Calculated properties

With PET-MAD-S 1.6+D3(BJ) (machine-learned potential), we obtain for Sb2STe2 in P3m1 (-3.6% biaxial strain in the (0001) plane, other dimensions held) an E_strain of 24.73 meV atom⁻¹ and a mean in-plane stress (negative in compression) of -3.980 GPa.
With SevenNet-l3i5 (machine-learned potential), we obtain for Al2NP in P3m1, trigonal ((0001)-plane biaxial strain: +1.5%) a volume per atom of 15.0 A^3/atom.
Calculations on lead titanium tin oxide (Pb2TiSnO6) in I4/m, tetragonal with PBE (remark: doubtful) yield a direction-averaged hole mass m_h (harmonic mean) of 1.022 m₀.
With revTPSS, we obtain for Pb2HfSnO6 in P4/mmm (at 10 GPa) a direction-averaged hole mass m_h (harmonic mean) of 0.459 m₀.
As measured, LiTaO3 (R3c) has a band gap of 4.7 eV. With GW (G0W0 from PBEsol), we obtain for ferroelectric LiTaO3 in R3c a calculated E_g of 5.33 eV.
With PBEsol, we obtain for ordered In0.8Ga0.2P0.6As0.4 in R3m, rhombohedral a frequency of the lowest Γ-point optical mode (negative values denote imaginary frequencies) of 32.78 1/cm.
Calculations on 2H-molybdenum ditelluride in P63/mmc, hexagonal (under 1 GPa) with r2SCAN+rVV10 yield an electron band mass of 0.48 m₀.
With LDA, we obtain for KI in Pm-3m (+1.6% biaxial strain in the (110) plane) a direction-averaged hole mass m_h (harmonic mean) of 0.776 m₀, an E_strain of 1.709 meV atom⁻¹ and a mean in-plane stress (negative in compression) of 0.462 GPa.
With PBEsol, we obtain for a 2D form of ordered WTe1.5S0.5 (remark: doubtful) an electron affinity (EA) of 3.89 eV.
Calculations on Pb3Si2C in I-4m2 with PW91 yield a volume per atom of 26.7 A^3/atom.
Calculations on Ti5CoSb2 in I4/mcm (+3% biaxial strain in the (100) plane) with PBE yield a volume per atom of 18.1 A^3/atom.
With PET-OMat-S (machine-learned potential), we obtain for ordered BeZnS1.75Se0.25 in P3m1, trigonal a volume per atom of 17.7 A^3/atom.